Simulation summary

Q: What does r2SCAN+rVV10 give for a C atom (bonded to 3 F and C; C-F 1.34 to 1.37 Å, C-C 1.49 Å) of intact adsorbed hexafluoroacetylacetone (enol) on TiN(111) with a complete NH monolayer at the would-be N positions (adsorbate coverage of 1.08 per nm²) (remark: an idealized termination; a bond of the surface opens)?
A: The Δz above the uppermost heavy atom of the adsorbate-free surface is 3.6 Å.

Task: estimate the r2SCAN+rVV10 result for an N atom (bonded to 2 C and Ti, and to Zr of the surface; N-C 1.47 Å, N-Ti 2.00 Å, N-surface Zr 2.44 Å) of intact adsorbed Ti(NMe2)4 on (-111)-oriented monoclinic ZrO$_2$ after surface hydroxylation (4.5 × 10¹⁴ OH/cm² in bridging sites) (adsorbate coverage of 0.75 per nm²) (remark: a bond of the surface opens).
Answer: Δz above the uppermost heavy atom of the adsorbate-free surface 1.1 Å